First-principles data

Task: estimate the HSE12 result for a LuSn₂(001) slab (Cmcm) (slab thickness = 6.4 Å) (remark: doubtful: it includes the strain energy of another functional's geometry).
Answer: surface energy γ 1.1 J/m^2

Task: estimate the HSE06 result for the (101) surface of Ba4AsP (P4/mmm) (13.2 Å film) (remark: doubtful: it includes the strain energy of another functional's geometry).
Answer: surface energy γ 0.4 J/m^2

Task: estimate the r2SCAN result for a CoAl₃(100) slab (P4₂/mnm) (slab thickness = 6.2 Å).
Answer: surface energy γ 2.1 J/m^2

Q: What does WC give for the (11-20) surface of YScPd2Ga2 (P-3m1) (8.8 Å film) (remark: doubtful: it includes the strain energy of another functional's geometry)?
A: The surface energy γ is 1.7 J/m^2.

Q: What does PBEsol give for a V₄Al₅(001) slab (I4/mmm) (slab thickness = 3.5 Å)?
A: The surface energy γ is 2.0 J/m^2.

Q: What does optB88-vdW give for an ordered W₀.₅Mo₀.₅Ge(11-20) slab (P-6m2) (slab thickness = 11.1 Å) (remark: doubtful: it includes the strain energy of another functional's geometry)?
A: The surface energy γ is 2.0 J/m^2.

Task: estimate the PBEsol result for a PtSi(101) slab (I4/mcm) (slab thickness = 8.0 Å).
Answer: surface energy γ 1.6 J/m^2

Task: estimate the r2SCAN result for an YAgSe₂(11-20) slab (P-3m1) (slab thickness = 8.0 Å).
Answer: surface energy γ 0.6 J/m^2

Task: estimate the PBEsol result for a Rh₄NiSi₂(10-11) slab (R-3m) (slab thickness = 10.3 Å).
Answer: surface energy γ 2.4 J/m^2

Q: What does HSE06 give for the (010) surface of V5Cu (Cmmm) (12.0 Å film) (remark: doubtful: it includes the strain energy of another functional's geometry)?
A: The surface energy γ is 3.3 J/m^2.

Task: estimate the r2SCAN result for the (11-20) surface of SrTiSb2 (R-3m) (6.2 Å film).
Answer: surface energy γ 0.7 J/m^2

Q: What does HSE06 give for a TiNiSi-type MnCoGe(001) slab (slab thickness = 7.0 Å) (remark: doubtful: it includes the strain energy of another functional's geometry)?
A: The surface energy γ is 1.4 J/m^2.

Q: What does PET-OMat-S (machine-learned potential) give for a HfTaSi₂C₄(11-20) slab (P3m1) (slab thickness = 6.5 Å)?
A: The surface energy γ is 1.6 J/m^2.

Task: estimate the MACE-MPA-0 (machine-learned potential) result for the (110) surface of Ti4NbRu5 (P4/mmm) (4.3 Å film).
Answer: surface energy γ 2.2 J/m^2

Q: What does HISS give for a SrZnSb₂(100) slab (I4/mmm) (slab thickness = 4.4 Å) (remark: doubtful: it includes the strain energy of another functional's geometry)?
A: The surface energy γ is 0.4 J/m^2.

Task: estimate the GAM result for a Hf₅ZrRu₆(010) slab (Cmmm) (slab thickness = 13.6 Å) (remark: doubtful: it includes the strain energy of another functional's geometry).
Answer: surface energy γ 2.7 J/m^2